First-principles data

When orthorhombic GaB2P3(100) (Imm2) (6.7-Å-thick slab) is calculated with r2SCAN+SOC, the ionization potential is 5.6 eV. When a sheet of Sn2S3Te is calculated with hybrid DFT (HSE06), the ionization potential is 6.5 eV. We ran HISS on orthorhombic ordered InP0.25As0.75(100) (Pmn2_1) (4.3-Å-thick slab) and found that its ionization potential is 5.8 eV. We ran DFT (r2SCAN) on a (001) film of AuBiO2 (thickness t ≈ 12 Å (ordered-cell indices), Sb substitution at the outermost Bi sites) and found that its ionization potential is 5.4 eV. When trigonal NaLiBe2P2(11-20) (P-3m1) (5.5-Å-thick slab) is calculated with hybrid DFT (HSE06), the ionization potential is 5.1 eV. When the (100) surface of Tl2ZnF4 (I4/mmm) (6.2 Å film) is calculated with DFT (PBEsol), the ionization potential is 6.0 eV. When monoclinic SnGe2SeTe2(010) (Cm) (4.2-Å-thick slab) is calculated with HSE03, the ionization potential is 4.7 eV. When a sheet of Nb3SBr7 (P3m1) (1 layer) is calculated with DFT (LDA) (remark: doubtful), the ionization potential is 6.1 eV.